{"formula": "the reaction Rh(MeCp)* + O* → Rh(cyclo[C(CH2)CHCHCHCH])* + OH* on Rh(100)", "xc": "harmonic transition-state theory on rev-vdW-DF2", "remark": "this method missed its lab check on barriers; an adsorbate's ring lies on the surface, and has nearly left its metal; the barrier may be far too high, as the path may not begin at the reactant's lowest pose", "log10 of the backward rate constant in s⁻¹ (300 °C, per site at unit coverages)": -0.1}
{"formula": "the reaction Ru(PF2)(PF3)2* → Ru(PF3)2* + PF2* on Ru(0001)", "xc": "harmonic transition-state theory on optB88-vdW//rev-vdW-DF2", "remark": "the same calculation in rev-vdW-DF2 missed its lab check on barriers; a ligand is bound by another atom than usual", "log10 of the backward rate constant in s⁻¹ (300 °C, per site at unit coverages)": 8.7}